Computed values

Ir2TiAl4 in R-3m, rhombohedral by PET-OMAD-S (machine-learned potential) -> V/N 15.3 A^3/atom
BiSbV2O8 in P2, monoclinic by GGA-PBEsol (remark: doubtful: two programs disagree under PBEsol) -> low-frequency dielectric constant 18.7